Calculated properties

Au10ZnAgSb2 (I4/mmm) by DFT-LDA (remark: doubtful: it includes the strain energy of another functional's geometry) → energy relative to the composition-weighted average of Au5AgSb and Au5ZnSb in their P4/mmm forms 4.711 meV/atom